Simulation summary

Ti4Al2CN (P-3m1), (10-10) surface, 5.2 Å film
functional: PBE
density of states within about 0.2 eV of the Fermi level: 0.802 states/eV per atom

trigonal NbTiCN (P3m1), (11$\bar{2}$0)-oriented surface, 5.9 Å film
functional: vdW-DF-cx
density of states within about 0.2 eV of the Fermi level: 0.509 states/eV per atom

layered LiTiO2 (R-3m)
functional: LDA
density of states within about 0.2 eV of the Fermi level: 0.395 states/eV per atom
mean Fermi velocity: 3.872 10⁵ m/s

monoclinic ordered Ta$_{0.5}$Nb$_{0.5}$Al$_{3}$ (C2/m)
functional: PBE
density of states within about 0.2 eV of the Fermi level: 0.145 states/eV per atom

cubic cobalt metal (Fd$\bar{3}$m), (111)-oriented surface, 9.4 Å film
functional: PBEsol
density of states within about 0.2 eV of the Fermi level: 1.172 states/eV per atom
spin polarisation near the Fermi level: -66.57 %
largest spin moment on one atom: 1.848 μB

orthorhombic ordered Hf$_{0.5}$Zr$_{0.5}$N (Pmmn), (100)-oriented surface, 7.9 Å film
functional: r²SCAN
density of states within about 0.2 eV of the Fermi level: 0.473 states/eV per atom

ZrNbCN (R3m), (11-20) surface, 9.6 Å film
functional: PBEsol
remark: doubtful
density of states within about 0.2 eV of the Fermi level: 0.285 states/eV per atom

rhombohedral ordered InP$_{0.5}$Sb$_{0.5}$ (R3m)
functional: PBEsol
remark: doubtful
density of states within about 0.2 eV of the Fermi level: 0.052 states/eV per atom

Ti2CN (R-3m), (11-20) surface, 7.6 Å film
functional: PBE
density of states within about 0.2 eV of the Fermi level: 0.350 states/eV per atom

MoFe2B4 (Immm), (001) surface, 18.7 Å film
functional: r²SCAN
density of states within about 0.2 eV of the Fermi level: 0.377 states/eV per atom
spin polarisation near the Fermi level: -43.07 %
largest spin moment on one atom: 1.980 μB

hcp Ru (P63/mmc), (10-10) surface, 11.7 Å film
functional: PBEsol
density of states within about 0.2 eV of the Fermi level: 1.144 states/eV per atom

Fe2CoNi (Pmma), (100) surface, 7.0 Å film
functional: WC
density of states within about 0.2 eV of the Fermi level: 1.180 states/eV per atom
spin polarisation near the Fermi level: -55.67 %
largest spin moment on one atom: 2.860 μB